I4SnZn, sheet; PBE; electron affinity 4.0 eV